[r2SCAN+rVV10] P63/mmc WS2 (0001) on top of P63/mmc Na3Sb (0001): work of separation (WoS) = 0.370 J m⁻², closest atomic contact across the interface = 3.00 Å, interfacial dipole = 1.29 eV
[r2SCAN+rVV10] Ir (111) on andalusite-structured Al2SiO5 (101) (remark: this method failed a lab check: a work of adhesion's change between two substrates): interfacial cleavage energy = 0.870 J m⁻², adhesion energy W_ad (capped at twice the metal's surface energy) = 0.874 J m⁻², contact angle θ = 134 °